We ran DFT (PBEsol) on Au2HfSSe2 [C2/m] and found that its strong-absorption onset (α = 10 μm⁻¹) is 1.381 eV, its optical reflectance for 589 nm light is 40.51 %, its real part of the complex refractive index at 589 nm is 3.746, its extinction coefficient at 589 nm is 1.632, its real part of the complex refractive index at 193 nm is 2.000 and its extinction coefficient at 193 nm is 1.746.
We ran LAK on MgHgGe2P4 [I-4] (-1.2% uniaxial strain along [001]) and found that its strong-absorption onset (α = 10 μm⁻¹) is 2.462 eV, its optical reflectance for 589 nm light is 33.04 %, its real part of the complex refractive index at 589 nm is 3.699, its extinction coefficient at 589 nm is 0.131, its real part of the complex refractive index at 193 nm is 1.749 and its extinction coefficient at 193 nm is 2.386.